{"compound": "La3YW4B16", "space_group": "Pm, no. 6", "system": "temperature: 300", "method": "DFT-HSE06", "BTE-predicted c-direction phonon thermal conductivity κ_ph at 300 K in HSE06 [W/(m K)]": 25.33}
{"compound": "LaSiP3", "space_group": "Pna2_1, no. 33", "system": "temperature: 300", "method": "DFT-HSE06", "BTE-predicted c-direction phonon thermal conductivity κ_ph at 300 K in HSE06 [W/(m K)]": 8.80}
{"compound": "SrIr2O4", "space_group": "Pnma, no. 62", "system": "temperature: 300", "method": "DFT-HSE06", "BTE-predicted c-direction phonon thermal conductivity κ_ph at 300 K in HSE06 [W/(m K)]": 16.91}
{"compound": "PdGe2O6", "space_group": "P4_2/mnm, no. 136", "system": "temperature: 300", "method": "DFT-HSE06", "BTE-predicted c-direction phonon thermal conductivity κ_ph at 300 K in HSE06 [W/(m K)]": 54.68}
{"compound": "Cs3Al3OSe4S", "space_group": "P-1, no. 2", "system": "temperature: 300", "method": "DFT-HSE06", "BTE-predicted c-direction phonon thermal conductivity κ_ph at 300 K in HSE06 [W/(m K)]": 0.69}
{"compound": "ZnBeGeSiN4", "space_group": "I-4, no. 82", "system": "temperature: 300", "method": "DFT-HSE06", "BTE-predicted c-direction phonon thermal conductivity κ_ph at 300 K in HSE06 [W/(m K)]": 61.93}
{"compound": "InGa2P3", "space_group": "Imm2, no. 44", "system": "temperature: 300", "method": "DFT-HSE06", "BTE-predicted c-direction phonon thermal conductivity κ_ph at 300 K in HSE06 [W/(m K)]": 52.04}
{"compound": "Ca3WO6", "space_group": "P2_1/c, no. 14", "system": "temperature: 300", "method": "DFT-HSE06", "BTE-predicted c-direction phonon thermal conductivity κ_ph at 300 K in HSE06 [W/(m K)]": 2.48}
{"compound": "pyrite-type ZnS2", "system": "temperature: 300", "method": "DFT-HSE06", "BTE-predicted c-direction phonon thermal conductivity κ_ph at 300 K in HSE06 [W/(m K)]": 2.86}
{"compound": "zinc-blende MgSe", "space_group": "F-43m", "system": "temperature: 300", "method": "DFT-HSE06", "BTE-predicted c-direction phonon thermal conductivity κ_ph at 300 K in HSE06 [W/(m K)]": 25.49}
{"compound": "rhombohedral LaAlO3", "space_group": "R-3c, no. 167", "system": "temperature: 300, grain: 20", "method": "DFT-HSE06", "BTE-predicted c-direction phonon thermal conductivity κ_ph at 300 K in HSE06 [W/(m K)]": 10.60, "experimental value": "thermal conductivity 0.32 W/(cm K) (single crystal, substrate at superconducting YBCO bolometer operating temperature)"}
{"compound": "CuInS2", "space_group": "Pmc2_1, no. 26", "system": "temperature: 300", "method": "DFT-HSE06", "BTE-predicted c-direction phonon thermal conductivity κ_ph at 300 K in HSE06 [W/(m K)]": 9.23, "experimental value": "CuInS2 (chalcopyrite, I-42d): thermal conductivity 0.037 W/(cm K)"}
{"compound": "SnGe5Si4", "space_group": "I-4, no. 82", "system": "temperature: 300", "method": "DFT-HSE06", "BTE-predicted c-direction phonon thermal conductivity κ_ph at 300 K in HSE06 [W/(m K)]": 39.06}
{"compound": "BeGeN2", "space_group": "I-42d, no. 122", "system": "temperature: 300", "method": "DFT-HSE06", "BTE-predicted c-direction phonon thermal conductivity κ_ph at 300 K in HSE06 [W/(m K)]": 91.67, "increase in lattice thermal conductivity on isotopic purification at 300 K (HSE06) [%]": 21.6}
{"compound": "KGaAl2SnP4", "space_group": "P6_3mc, no. 186", "system": "temperature: 300", "method": "DFT-HSE06", "BTE-predicted c-direction phonon thermal conductivity κ_ph at 300 K in HSE06 [W/(m K)]": 1.81}
{"compound": "YTa3O6", "space_group": "P-62m, no. 189", "system": "temperature: 300", "method": "DFT-HSE06", "BTE-predicted c-direction phonon thermal conductivity κ_ph at 300 K in HSE06 [W/(m K)]": 13.87}
{"compound": "antifluorite Li2O", "system": "temperature: 300, grain: 20", "method": "DFT-HSE06", "BTE-predicted c-direction phonon thermal conductivity κ_ph at 300 K in HSE06 [W/(m K)]": 20.81}
{"compound": "CuBe2BSe4", "space_group": "I-42m, no. 121", "system": "temperature: 300", "method": "DFT-HSE06", "BTE-predicted c-direction phonon thermal conductivity κ_ph at 300 K in HSE06 [W/(m K)]": 18.78}
{"compound": "BeCo2O4", "space_group": "Fd-3m, no. 227", "system": "temperature: 300", "method": "DFT-HSE06", "BTE-predicted c-direction phonon thermal conductivity κ_ph at 300 K in HSE06 [W/(m K)]": 75.90}
{"compound": "trigonal Y2O2S", "system": "temperature: 300", "method": "DFT-HSE06", "BTE-predicted c-direction phonon thermal conductivity κ_ph at 300 K in HSE06 [W/(m K)]": 11.61}
{"compound": "Mg2SnO4", "space_group": "Pbam, no. 55", "system": "temperature: 300", "method": "DFT-HSE06", "BTE-predicted c-direction phonon thermal conductivity κ_ph at 300 K in HSE06 [W/(m K)]": 12.08}
{"compound": "Al2SiO5", "space_group": "I41/amd", "system": "temperature: 300", "method": "DFT-HSE06", "BTE-predicted c-direction phonon thermal conductivity κ_ph at 300 K in HSE06 [W/(m K)]": 9.10, "experimental value": "Al2SiO5 (sillimanite, Pnma): thermal conductivity 9.092 W/(m K) (298 K)"}
{"compound": "Al2O3", "space_group": "R3m", "system": "temperature: 300, grain: 1", "method": "DFT-HSE06", "BTE-predicted c-direction phonon thermal conductivity κ_ph at 300 K in HSE06 [W/(m K)]": 17.35, "experimental value": "Al2O3 (sapphire, R-3c): thermal conductivity 35.1 W/(m K) (single crystal, along c, 300 K)"}
{"compound": "PtSnO4", "space_group": "I4_1md, no. 109", "system": "temperature: 300", "method": "DFT-HSE06", "BTE-predicted c-direction phonon thermal conductivity κ_ph at 300 K in HSE06 [W/(m K)]": 48.09}